First-principles data

At the r2SCAN+rVV10 level, the reaction Si-O + H2S → Si-SH + H-O of one molecule with one Si-O bond in non-crystalline Si2N2O (transition structure for one 1.64 Å bond taken as typical, between an attacked Si with 1 O and 3 N nearest neighbours and a leaving O with 2 Si at 114° to the bond) (remark: a learned potential made the glass; the highest of 2 saddles; the attacked bond doesn't fully break) shows a Bader charge on the attacked Si atom of 3.03 e, a q_Bader(leaving O) of -1.54 e, an atoms-in-molecules (AIM) net charge of the molecule's sulfur of -0.48 e and a Bader effective charge of the H atom that undergoes transfer of 0.58 e.